Calculated properties

Task: estimate the DFT-r2SCAN result for Sr3PO4N in P63mc.
Answer: ΔHf -2.6 eV atom⁻¹

Q: What does DFT-PBE give for ThSi in Cmcm?
A: The ΔHf is -0.7 eV atom⁻¹.
Experiment gives ThSi (orthorhombic, Pnma) a formation enthalpy of -128 kJ/mol, or -0.6633 eV/atom (298 K).

Task: estimate the r²SCAN+rVV10 result for CsFe(CN)3 in Fm-3m, no. 225.
Answer: ΔHf -0.2 eV atom⁻¹

Q: What does DFT-r2SCAN give for KLi2Sb in P63/mmc?
A: The ΔHf is -0.7 eV atom⁻¹.

Q: What does DFT-r2SCAN give for YTcSi in P4/nmm, no. 129 (spin polarization neglected)?
A: The ΔHf is -0.6 eV atom⁻¹.

Q: What does DFT-r2SCAN give for MgPtAu in Cmmm?
A: The ΔHf is -0.6 eV atom⁻¹.

Q: What does rev-vdW-DF2 give for ScZrBBr2 in R3m?
A: The ΔHf is -1.2 eV atom⁻¹.

Q: What does DFT-r2SCAN give for CsCu4TeSe2 in P4/nmm?
A: The ΔHf is -0.4 eV atom⁻¹.

Q: What does DFT-r2SCAN give for TbCoGe2 in Cmcm, no. 63?
A: The ΔHf is -0.6 eV atom⁻¹.

Q: What does r²SCAN+rVV10 give for ZrNCl in R-3m?
A: The ΔHf is -2.2 eV atom⁻¹.

Task: estimate the DFT-r2SCAN result for K3TiF7 in R-3m.
Answer: ΔHf -3.4 eV atom⁻¹

Q: What does DFT-r2SCAN give for Na2Pb2O3 in I213?
A: The ΔHf is -1.4 eV atom⁻¹.

Q: What does DFT-r2SCAN give for CaMg2As2 in P-3m1?
A: The ΔHf is -1.1 eV atom⁻¹.

Q: What does DFT-r2SCAN give for UAl3Si in Cmmm, no. 65?
A: The ΔHf is -0.2 eV atom⁻¹.

Task: estimate the DFT-r2SCAN result for BaBiO2Cl in Cmcm, no. 63.
Answer: ΔHf -2.2 eV atom⁻¹

Task: estimate the DFT-PBE result for Pt7Au2Cd3 in P2/m, no. 10.
Answer: ΔHf -0.1 eV atom⁻¹

Q: What does DFT-r2SCAN give for Mg2Pt2SnSi in Pmc21, no. 26?
A: The ΔHf is -0.7 eV atom⁻¹.

Q: What does DFT-r2SCAN give for MoIrPd2 in P2/m, no. 10?
A: The ΔHf is -0.2 eV atom⁻¹.

Q: What does DFT-r2SCAN give for Li2UO4 in Cmce?
A: The ΔHf is -2.9 eV atom⁻¹.
In experiments on Li2UO4 (Pnma), the formation enthalpy is -1968.2 kJ/mol (298.15 K).

Q: What does DFT-r2SCAN give for Ba3GeO5 in P4/ncc, no. 130?
A: The ΔHf is -2.7 eV atom⁻¹.

Task: estimate the DFT-r2SCAN result for PbHfO3 in Pna21.
Answer: ΔHf -2.8 eV atom⁻¹

Q: What does DFT-r2SCAN give for U4Ir8Si8H in Fmm2, no. 42 (spin polarization neglected)?
A: The ΔHf is -0.8 eV atom⁻¹.

Task: estimate the DFT-PBE result for AcIr2 in Fd-3m, no. 227.
Answer: ΔHf -0.5 eV atom⁻¹

Q: What does r²SCAN+rVV10 give for Sc2GeBr2 in R-3m?
A: The ΔHf is -1.5 eV atom⁻¹.

Task: estimate the DFT-r2SCAN result for Pd2InAl in P21.
Answer: ΔHf -0.7 eV atom⁻¹

Q: What does DFT-r2SCAN give for YCuAs2 in P4/nmm, no. 129?
A: The ΔHf is -0.9 eV atom⁻¹.

Task: estimate the DFT-PBEsol result for PaIrZn in Pnma, no. 62.
Answer: ΔHf -0.6 eV atom⁻¹

Q: What does DFT-HSE06 give for aluminum monoxycarbide (Al2CO) in Pmc21, no. 26?
A: The ΔHf is -1.3 eV atom⁻¹.

Q: What does DFT-PBE give for BaRhPb in P4/nmm, no. 129?
A: The ΔHf is -0.4 eV atom⁻¹.

Q: What does DFT-r2SCAN give for B2 MgTl?
A: The ΔHf is 0.0 eV atom⁻¹.
Measurements on it find a formation enthalpy of -12 kcal/mol (298 K).

Task: estimate the r²SCAN+rVV10 result for Bi5VO8(AsO4)2 in P2, no. 3.
Answer: ΔHf -1.6 eV atom⁻¹

Task: estimate the DFT-r2SCAN result for lithium hexafluoroaurate (LiAuF6) in R-3, no. 148.
Answer: ΔHf -1.6 eV atom⁻¹